Simulation summary

clean amorphous HfO2 surface, reaction Hf(CH3COO)* + CH3COOH(g) → Hf(CH3COO)2* + H* (on O) at a top Hf atom (originally bonded to 5 O), periodic surface cell, 1.19 nm² in area by RPBE//r2SCAN+rVV10 (remark: not checked against measurements; a state may be metastable; one patch of a glass that a learned potential made) => reaction energy of the ligand's uptake -0.58 eV
α-AlF3(01-12) + 1 AlF3, reaction Al(acac)* + F* + Hacac(g) → Al(acac)2* + HF(g) at the added Al atom (originally bonded to 5 F), periodic surface cell, 1.92 nm² in area by rev-vdW-DF2//r2SCAN+rVV10 (remark: not checked against measurements; a state may be metastable) => reaction energy of the ligand's uptake -0.59 eV
(100) facet of HfF4, reaction Hf(OCH3)* + F* + CH3OH(g) → Hf(OCH3)2* + HF(g) at a top Hf atom (originally bonded to 6 F), periodic surface cell, 1.52 nm² in area by HSE06-D3(BJ)//r2SCAN+rVV10 (remark: not checked against measurements; a state may be metastable) => reaction energy of the ligand's uptake 0.23 eV
β-ZrF4(100) plus one ZrF4 formula unit, reaction Zr* + F* + Hacac(g) → Zr(acac)* + HF(g) at the added Zr atom (originally bonded to 6 F), periodic surface cell, 1.54 nm² in area by r2SCAN+rVV10 (remark: not checked against measurements) => reaction energy of the ligand's uptake -0.85 eV
bare amorphous Al2O3, reaction Al(HCOO)* + HCOOH(g) → Al(HCOO)2* + H* (on O) at a top Al atom (originally bonded to 3 O), 1.11 nm² cell by RPBE//r2SCAN+rVV10 (remark: not checked against measurements; one patch of a glass that a learned potential made) => reaction energy of the ligand's uptake -1.98 eV
bare (010) face of beta-phase Ga2O3, reaction Ga(CH3COO)2* + CH3COOH(g) → Ga(CH3COO)3* + H* (on O) at a top Ga atom (originally bonded to 3 O), periodic surface cell, 1.37 nm² in area by r2SCAN+rVV10 (remark: not checked against measurements; a state may be metastable; the surface is metastable, as it has a lower form) => reaction energy of the ligand's uptake -2.04 eV
fluorinated wurtzite ZnO(10-10), with 11.9 F per nm², reaction Zn(SCH3)* + F* + CH3SH(g) → Zn(SCH3)2* + HF(g) at a top Zn atom (originally bonded to 4 F and 1 O), 1.34 nm² cell by r2SCAN+rVV10 (remark: not checked against measurements; the surface is metastable, as it has a lower form) => reaction energy of the ligand's uptake -0.20 eV